According to r²SCAN, of the electrons alone, at long wavelengths, CsLaF4 in P4/mmm has a refractive index of 1.532 and a birefringence of 0.016.

According to r²SCAN, of the electrons alone, at long wavelengths, TiOF2 in P2/m has a refractive index of 1.891 and a birefringence of 0.547.